Computed values

crystal  symmetry  case  functional  remark  result
TiTaIr2(110)  P4/mmm  4.1 Å slab  HISS  doubtful: it includes the strain energy of another functional's geometry  surface energy 3.06 J/m2
Ag2Ga2SeTe3  C2  -  DFT-r2SCAN  -  cell volume per atom 29.1 Å³ per atom
Ca2La2Ru  P4/mmm  neutral Ca vacancy defect (VCa) (12-fold site), 30 atoms/cell  r2SCAN+SOC  -  DOS within ~0.4 eV of EF 0.932 states/eV per atom
Fe5Ni7  Cmmm  -  DFT-PBEsol  -  calculated band gap 0.00 eV
CaSO4  P6422  neutral S interstitial, 54-atom cell, from the pure elements  DFT (LDA)  doubtful: it includes the strain energy of another functional's geometry  formation enthalpy 2.05 eV
La4NS3Cl3  P63mc  Si atom occupying a N lattice site (SiN), site fraction 1/4  DFT-PBEsol  -  M_tot per cell 1 μ_B; max. atomic spin moment ms 0.341 μ_B
Cd5S2Se3  I-4m2  neutral Cd vacancy defect (VCd) (next to 4 Se), 30 atoms/cell  DFT-HSE06  doubtful: the run may have ended in a false, metastable or unconverged electronic or spin state  calculated widest DOS gap near the Fermi level EF 1.644 eV
CdIn2SiAs4  I-42m  neutral As vacancy defect (VAs), pure-element reservoirs, 32-atom supercell  MACE-MPA-0 (machine-learned potential)  -  formation enthalpy 2.03 eV
In3PAsSb  Pm  Te atom occupying an As lattice site (TeAs) (site 1 of 2), site fraction 1/4  DFT-PBEsol  doubtful  substitution energy E_sub 0.24 eV
TaW3S7Se  Cm  -  HSE06+D3(BJ)  -  DOS within ~0.4 eV of EF 0.192 states/eV per atom
HfZn3Al2Ga  C2/m  -  SevenNet-0 (machine-learned potential)  -  cell volume per atom 18.3 Å³ per atom
Ba2MgB2S6(100)  C2/m  9.9 Å slab  HISS+SOC  -  calculated direct band gap 3.220 eV
PtN2  Pa-3  Pb substituting for Pt, 1 in 16  PET-MAD-S 1.6 (machine-learned potential)  -  substitution energy E_sub 2.30 eV
AgZnGaSe3  Cm  (010) surface, 4.0 Å film  DFT-r2SCAN  -  surface energy 0.28 J/m2
MgLa2RhO6(010)  P21/c  11.2 Å slab  SOGGA  -  DOS within ~0.2 eV of EF 0.470 states/eV per atom; spin polarisation in the vicinity of the Fermi level -72.58 %; max. atomic spin moment ms 0.589 μ_B
Ag3Cu4  I4mm  -  DFT-r2SCAN  -  lattice parameter a 2.817 angstrom; unit-cell edge length c 24.71 angstrom
Hf2SnSe6  P-31m  ultrathin sheet, N = 4 layers  r2SCAN+D3(BJ)  -  cleavage energy Ecl 0.33 J/m2
RuSn  Pm-3m  (110) surface, 13.6 Å film  optB88-vdW  -  calculated band gap 0.00 eV
La3Y3P2As4  C2  -  DFT-r2SCAN  -  heat of formation -1.83 eV/atom
Cs2TiClBr5  I4mm  -  r2SCAN+SOC  doubtful: it includes the strain energy of another functional's geometry  heat of formation -1.92 eV/atom
Mg15CuSi8  Cm  -  DFT (LDA)  -  DOS within ~0.4 eV of EF 0.258 states/eV per atom
TiIrCuAl(110)  F-43m  8.5 Å slab  vdW-DF-cx  -  work function Φ 4.09 eV
UAg2Tl2Se4(010)  C2/m  4.2 Å slab  DFT-PBEsol  -  average nearest-neighbour interatomic distance 2.658 angstrom; slab thickness d between the centres of the outermost atoms 3.697 angstrom; shortest interatomic distance 2.549 angstrom
EuZn2Ge2  I4/mmm  -  DFT-HSE06  -  DOS within ~0.4 eV of EF 0.264 states/eV per atom; spin polarisation in the vicinity of the Fermi level 18.78 %; max. atomic spin moment ms 6.978 μ_B